Computed values

## sapphire (aluminum(III) oxide), bismuth incorporated on the aluminum sublattice, N$_{defect}$ = 1e20 cm^-3, charge state +2, free-carrier scattering omitted
PBEsol (partly with r²SCAN force constants) + T-matrix and Boltzmann transport results
remark: the same calculation in r2SCAN missed its lab check on dopants that give free carriers; the defect's scattering is probably a little low; may not be converged in the phonon mesh
κ$_L$ (⊥ c, 300 K): 23.1 W/mK
lattice thermal conductivity along the c axis at 300 K: 23.5 W/mK

## baddeleyite-type hafnium(IV) oxide, arsenic interstitial, +3 charge state, 1 × 10²⁰ defects per cm³, excluding scattering by free carriers, isotropic average
HSE06 (partly with r²SCAN force constants) + T-matrix and Boltzmann transport results
remark: the same calculation in r2SCAN missed its lab check on dopants that give free carriers; the defect's scattering is probably a little low; the host's anharmonic force constants fit less well than usual
κ$_{lat}$ at 300 K with defect-induced IFC changes alone (defect mass set to zero): 9.55 W/mK